Simulation summary

Crystal  Symmetry  System  Theory  Remark  Result
aqueous cleavage of the Si-N bond of Si(NH2)3-NHSiH3 (a cluster model of silicon nitride) by water (helped by acetic acid)  -  associative attack at 1 molar etchant, with 3 more water molecules included explicitly  ωB97M-V/C-PCM//B3LYP-D4  this method missed its lab check  G(reactant complex) − G(separated reactants) at 25 °C 18.7 kJ mol⁻¹; ΔG of TS1 for Si-O bond formation at 25 °C with respect to the separate reactants 46.4 kJ mol⁻¹; free energy of intermediate 1 (adduct) at 25 °C with respect to the separated reactants 16.4 kJ mol⁻¹; relative Gibbs energy of the adduct INT2 (25 °C, separated reactants as zero) 6.7 kJ mol⁻¹; free energy of the third activated complex (H transfer) relative to the sum of the individual reactant free energies at 25 °C 25.9 kJ mol⁻¹; Gibbs free energy change for forming the third intermediate (adduct) from the isolated reactants at 25 °C -12.1 kJ mol⁻¹
[ZnCl3(H2O)]⁻ dissolved in water  -  singlet tetrahedral complex  B3LYP-D4/C-PCM with no outer waters  -  harmonic frequency of the highest-energy normal mode 3814 1/cm
zincblende GaP  -  Mn(Ga) center, most favourable atomic arrangement for each defect charge  HSE  not checked against measurements  relaxation volume for q = -1, E_F at the VBM 4.1 Å^3; trace of the relaxation volume tensor for q = -1, E_F at the CBM 7.3 Å^3; slope of defect formation energy vs. (001) biaxial tensile strain, charge state -1, Fermi level at VBM -26 meV/%; dE_f/dε (uniaxial stress ∥ [110], tensile ε > 0, q = -1, E_F = E_VBM) -13 meV/%
bare Rh(111)  -  C atom (bonded to 3 H and Si; C-Si 1.86 Å; one of 5 alike) of intact adsorbed SiMe3(NHSiMe3), coverage 1.01 per nm²  r2SCAN+rVV10  at best metastable, as a reacted form is lower  shortest C–H bond length 1.09 Å; C-H bond length (max) 1.10 Å; z coordinate relative to the highest non-hydrogen atom of the slab without adsorbate 3.8 Å
the reaction cyclo[C(CH3)N(CH3)SiN(CH3)]* → SiN(C(CH3)(NCH3))(CH3)* on Ir(111)  -  -  harmonic transition-state theory on optB88-vdW//rev-vdW-DF2  the same calculation in rev-vdW-DF2 missed its lab check on barriers  log10 of the forward rate constant in s⁻¹ at 200 °C 6.9; log10 of the forward rate constant in s⁻¹ at 300 °C 8.0; log10 of the forward rate constant in s⁻¹ at 400 °C 8.7; log10 of the reverse rate coefficient in s⁻¹ at 300 °C 5.8
GaAs  F-43m  ordered Mg-for-Ga substitution (1 per 8 Ga sites), neutral Ga7MgAs8 supercell, space group F-43m, (111)[11-2] shear, all other stress components relaxed  r²SCAN  on a k-mesh that may miss the band edges  computed bandgap E_g under 0% shear deformation (lowest empty minus highest filled level, zero when the guest atom adds free electrons or holes) 0.00 eV; computed bandgap E_g under 1.4% shear deformation (lowest empty minus highest filled level, zero when the guest atom adds free electrons or holes) 0.00 eV; computed bandgap E_g under 3.5% shear deformation (lowest empty minus highest filled level, zero when the guest atom adds free electrons or holes) 0.00 eV; computed bandgap E_g under 7% shear deformation (lowest empty minus highest filled level, zero when the guest atom adds free electrons or holes) 0.00 eV; computed bandgap E_g under 10.5% shear deformation (lowest empty minus highest filled level, zero when the guest atom adds free electrons or holes) 0.00 eV; computed bandgap E_g under 14% shear deformation (lowest empty minus highest filled level, zero when the guest atom adds free electrons or holes) 0.00 eV
otherwise H-covered Si(001)-(2×1) with SB steps (nonrebonded)  -  reaction CH3* + H* → CH4(g) (recombinative desorption) at two neighbouring atoms of a step's edge (Ge-CH3 and Ge-H), 4.73 nm² surface cell  HSE06-D3(BJ)//r2SCAN+rVV10  not checked against measurements; a state with two lone dangling bonds may have a lower, spin-polarized form; its electronic state is in doubt  overall reaction energy, products separated 1.34 eV; reaction energy to the adsorbed products, before desorption 1.16 eV; E_des of the gaseous product 0.18 eV
V_O–N complex near the a-Al2O3/a-InGa3Zn2O8 interface  -  4.9 Å into the a-InGa3Zn2O8 from interface 1  HSE  one site in one model; the glass itself may hold the carrier; includes a wider rearrangement of the stack; this method missed its lab check  +2/+1 CTL referenced to the VBM of amorphous InGa3Zn2O8 1.98 eV
amorphous indium gallium zinc oxide with an atomic ratio of In:Ga:Zn = 1:3:6  -  O atom (neighbours Ga at 1.83 Å (which has 4 O), Zn at 1.97 Å (4 O), Zn at 2.10 Å (4 O), Zn at 2.25 Å (5 O); 2.92 Å from the defect) at an O vacancy (charge +1; the missing O was bonded to 1 Ga and 3 Zn; nearest metals Zn at 1.7 Å, Zn at 1.7 Å, Zn at 2.5 Å, Ga at 2.8 Å and Zn at 3.1 Å)  LAK on r2SCAN geometries  not checked against measurements; a learned potential made the glass; this form is never the stable one in HSE06  ¹⁷O isotropic hfcc -52.8 MHz; smallest-magnitude principal value of the ¹⁷O hyperfine tensor -46.0 MHz; ¹⁷O hyperfine principal value (intermediate in magnitude) -46.2 MHz; principal ¹⁷O hyperfine coupling constant of largest magnitude -66.3 MHz
amorphous InGaZnO4 (cooled at 270 K/ps)  -  O atom (bonded to 1 In and 2 Ga; 2.84 Å from the defect) at interstitial H (charge +1; as a hydroxyl; nearest metals Ga at 2.5 Å, Zn at 2.5 Å, Ga at 2.7 Å, Ga at 3.4 Å and In at 3.4 Å)  LAK on r2SCAN geometries  such values missed their lab check; a learned potential made the glass  C_Q (e²qQ/h) of ¹⁷O 4.73 MHz
fluorinated anatase TiO2(101) surface bearing 10.3 F per nm²  -  reaction TiCl2* + F* + HCl(g) → TiCl3* + HF(g) at a top Ti atom (originally bonded to 4 O and 2 F), 1.16 nm² surface cell  rev-vdW-DF2//r2SCAN+rVV10  not checked against measurements; a state may be metastable  energy of reaction for ligand uptake 1.34 eV
an isolated pair of neutral Ge and Ba atoms  -  lowest electronic state found, classical scattering by the repulsive part of the potential, Ge striking Ba at rest, by laboratory energy  scalar-relativistic r2SCAN  not checked against measurements  S_n at 153 eV 352 eV Å²; S_n at 459 eV 648 eV Å²; S_n at 1529 eV 1190 eV Å²; S_n at 4587 eV 1870 eV Å²
CuAl  C2/m  (001) facet, outer planes as cut: Cu/Cu/Al/AlCu at depths of 0.0/0.1/1.3/1.4 Å, axes: 12.1 × 4.1 × 6.9 Å  optB88-vdW//rev-vdW-DF2  not checked against measurements  E_surf (at mid-range chemical potentials) 1.6 J/m^2
Si(100)-(2×1) passivated with one H per dimer atom (two per dimer)  -  etch step H2O2(g) → H2O (near the surface, with no covalent bond to it) + O (on the site's own Si and its neighbour Si), with the surface's Si-Si parted (the first reaction of H2O2 near the Si-Si back bond of (*O)(*Si)(*SiH)SiH; O inserted in one of its back bonds), 1.18 nm² surface cell  transition-state theory on r2SCAN+rVV10  this method missed its lab check on barriers; another bond may react more easily  log10 of the rate per empty site in s⁻¹ for gas-phase reactant at 1 Torr crossing the barrier at 25 °C -0.7; log10 of the rate per empty site in s⁻¹ for gas-phase reactant at 1 Torr crossing the barrier at 250 °C 0.5; log10 of the rate per empty site in s⁻¹ for gas-phase reactant at 1 Torr crossing the barrier at 600 °C 1.4; log10(k/s⁻¹) from the adsorbed state at 25 °C 4.2; log10(k/s⁻¹) from the adsorbed state at 250 °C 7.7; log10(k/s⁻¹) from the adsorbed state at 600 °C 9.6
the gas-phase reaction MoCp2Cl2 → MoCpCl2 + Cp  -  -  PBE0-D3(BJ)  not checked against measurements  Δ_rH(298 K) 244.5 kJ mol⁻¹; entropy of reaction at 298 K and 1 bar 249 J/(mol K)
gaseous AlEt3  -  name: triethylaluminium  ωB97X-D3(BJ)  -  distance from central Al to ligand C 1.961 Å; C-Al-C bond angle 120 deg
P21/c HfO2 with 6.25% of the cations replaced by C  -  0 GPa, Hf30C2O64 quasirandom supercell, single configuration  r2SCAN+rVV10  not checked against measurements  B_H 209 GPa; VRH shear modulus 96 GPa
COOH* → CO* + OH* on Al/Co-terminated CoAl(110)  -  -  rev-vdW-DF2  not checked against measurements  reaction energy relative to isolated adsorbed species, without coadsorbate interactions -1.29 eV
amorphous indium gallium zinc oxide with an atomic ratio of In:Ga:Zn = 1:1:4  -  In atom (neighbours O at 2.16, 2.18, 2.21, 2.26, 2.35 and 2.39 Å; nearest metal Ga at 3.12 Å; 2.72 Å from the defect) at interstitial H (charge +1; as a hydroxyl; nearest metals Zn at 2.5 Å, Zn at 2.5 Å, In at 2.6 Å, Zn at 2.7 Å and In at 2.7 Å)  LAK on r2SCAN geometries  such values missed their lab check, which had only other elements; a learned potential made the glass; includes a lasting rearrangement of the glass  C_Q(¹¹⁵In) 230 MHz; electric field gradient asymmetry parameter 0.07
Al(CH3)3* + TiCl4* ⟶ Al(CH3)3Cl* + TiCl3* step at the Al-terminated γ-TiAl (110) slab  -  -  harmonic transition-state theory on r2SCAN+rVV10//rev-vdW-DF2  the same calculation in rev-vdW-DF2 missed its lab check on barriers; only an estimate, as no saddle converged; the slab's lower magnetic state isn't used; further bonds break past the saddle  log10 of the forward rate constant in site⁻¹ s⁻¹ at 200 °C and unit coverages -4.1; log10 of the forward rate constant in site⁻¹ s⁻¹ at 300 °C and unit coverages -1.3; log10 of the forward rate constant in site⁻¹ s⁻¹ at 400 °C and unit coverages 0.6
indium zinc oxide (amorphous, 5 In per 1 Zn)  -  O atom (bonded to 4 In; 2.69 Å from the defect) at interstitial H (charge -1; as H on metal; nearest metals In at 1.9 Å, In at 2.0 Å, In at 2.2 Å, In at 3.2 Å and Zn at 3.3 Å)  r²SCAN  such values missed their lab check; a learned potential made the glass; usually not the lowest form at this charge  C_Q (e²qQ/h) of ¹⁷O 2.47 MHz; electric field gradient asymmetry parameter 0.16
clean Cu(111)  -  Cl atom (in Cl3MoO; bonded to Mo, and to 2 Cu of the surface) of reacted MoOCl4 (split into Cl3MoO (on Cu) and Cl (on Cu)), areal coverage of 1.14 per square nanometer  RPBE ΔSCF on r2SCAN+rVV10 geometries  its lab check passed, but had no case like this; other products may be lower  E_B(Cl 2p3/2) (E_F = 0, calibrated to one experimental line) 198.48 eV
antipolar orthorhombic (Pbca) ZrO2 with Al on 6.25% of the cation sites, compensating vacancies on 1.56% of the O sites and uncompensated vacancies on 1.56% of the O sites  -  stress-free, one quasi-random Zr30Al2O62 cell  r2SCAN+rVV10  not checked against measurements  total energy relative to the ferroelectric orthorhombic phase (Pca21) 18.9 meV per formula unit
AlN(0001), with NH2 on three in four of the top Al atoms and NH3 on the rest, carrying the product of N-H* + MoOCl4 → N-MoOCl3* + HCl  -  H2 adsorbed, 1.00 nm² cell, gas at 10 Pa  transition-state theory on ωB97M-V//r2SCAN+rVV10  not checked against measurements; the polar slab has an unscreened field; the precursor's own reaction is doubtful; the reference surface relaxed to a lower form  log10 of the equilibrium site occupancy (fraction of sites) by the intact molecule at 250 °C, neglecting reactions -7.0
α-cristobalite SiO2(101) with 4.9 single silanols per nm²  -  C atom (in a molecule with no bond to the surface; bonded to 2 C and Si) of intact adsorbed SiPh(OMe)3, coverage 0.61 per nm²  r2SCAN+rVV10  -  internuclear distance of the carbon-carbon bond 1.40 Å; interatomic distance between bonded C and Si atoms 1.85 Å; z coordinate relative to the highest non-hydrogen atom of the slab without adsorbate 3.9 Å
clean W(110)  -  MoO2Cl2 adsorbed, 1.13 nm² supercell  optB88-vdW//r2SCAN+rVV10  not checked against measurements; the adsorbed molecule has a nearly broken bond  molecular adsorption energy (negative if bound) -4.55 eV
the gas-phase dissociation MgCl(NMe2) → MgCl + NMe2  -  -  r2SCAN-D4//ωB97X-D3(BJ)  not checked against measurements  bond dissociation energy at 0 K 2.54 eV
L10 CuAu  -  r²SCAN geometry  r2SCAN with spin–orbit coupling + Boltzmann transport with a constant mean free path  not checked against measurements; the lattice has imaginary phonons at 295 K in one or more functionals  transverse orbital magnetoresistance Δρ/ρ at Bλ = 100 T nm (averaged over three axes) 0.84 %; transverse orbital magnetoresistance Δρ/ρ at Bλ = 1000 T nm (averaged over three axes) 21 %; longitudinal orbital MR ratio [ρ(B) − ρ(0)]/ρ(0) at Bℓ = 100 T nm, three-axis mean 0.13 %; longitudinal orbital MR ratio [ρ(B) − ρ(0)]/ρ(0) at Bℓ = 1000 T nm, three-axis mean 2.5 %
the aqueous oxidation of the Si-Si bond of Si(AsH2)(SiH3)(OH)-SiH3 (a cluster model of silicon with arsenic) by H2O2  -  3 further explicit waters, etchant at 1 mol/L, multistep oxidation  PBE0-D3(BJ)/SMD//B3LYP-D4  this method missed its lab check  G(reactant complex) − G(separated reactants) at 25 °C 15.2 kJ mol⁻¹; Gibbs energy of the addition intermediate at 25 °C measured from the isolated reactants 79.2 kJ mol⁻¹; Gibbs free energy change from the separate reactants to transition state 2 (Si–O bond formation, Si–Si and O–O bond rupture, H transfer) at 25 °C 96.6 kJ mol⁻¹; ΔG of the product complex vs. separated reactants (25 °C) -481.8 kJ mol⁻¹
reaction Ru(C6H6)(chd)* → Ru(cyclo[CCHCHCHCHCH])(chd)* + H* on Ru(0001) precovered with 3.8 NH per nm²  -  1.59 nm² cell, chd: 1,3-cyclohexadiene  harmonic transition-state theory on optB88-vdW//rev-vdW-DF2  the same calculation in rev-vdW-DF2 missed its lab check on clean surfaces' barriers; any barrier to entering the layer is left out; may be too fast, as any rise to the separated fragments isn't counted  common logarithm of the reaction probability per surface collision from the gas phase at 300 °C, layer blocking not included -0.8
CH3C(CH2)NH2 on Si-terminated CoSi2(111)  -  -  r2SCAN+rVV10//rev-vdW-DF2  the same calculation in rev-vdW-DF2 missed its lab check  E_ad (negative = bound) -1.41 eV; formation energy relative to CH4(g), NH3(g) and H2(g) 2.23 eV
indium gallium oxide (amorphous, 1 In per 2 Ga)  -  Ga atom (bonded to 5 O and 1 H; to 5 O without the defect; 1.84 Å from the defect) at an O vacancy holding one H (charge -1; as H on metal; the missing O was bonded to 2 In and 2 Ga; nearest metals Ga at 1.9 Å, Ga at 2.4 Å, In at 2.5 Å, In at 2.6 Å and In at 2.7 Å)  LAK on r2SCAN geometries  such values missed their lab check; a learned potential made the glass; metals trap two of the electrons, and in HSE06 such forms are almost never as stable as charge +1  NQCC C_Q for Ga-71 -14.0 MHz